First-principles data

According to hybrid DFT (HSE06), Ba<sub>2</sub>P<sub>3</sub>Pd<sub>2</sub>Pt<sub>2</sub> (I-4m2) has a volume per atom of 20.1 A^3/atom.